First-principles data

[r2SCAN+rVV10] Cs2AuH [Cmcm]: hole effective mass along [001] = 0.27 m_e, hole mass along the a-axis = 0.30 m_e, mh* along b = 30 m_e
[DFT (r2SCAN)] Sr2AlSn3 [Cm]: second-order elastic constant C11 = 69.9 GPa, second-order elastic constant C12 = 30.9 GPa, second-order elastic constant C13 = 18.2 GPa, second-order elastic constant C22 = 69.7 GPa, second-order elastic constant C23 = 40.1 GPa, second-order elastic constant C33 = 48.6 GPa
[DFT (r2SCAN)] HfNb2Si2 [P4/mbm]: average Bader charge of Hf = 1.20 e, average Bader charge of Nb = 0.66 e, average Bader charge of Si = -1.26 e
[DFT (r2SCAN)] NbNi12Zn3 [P4/mmm]: cell volume per atom = 11 Å³ per atom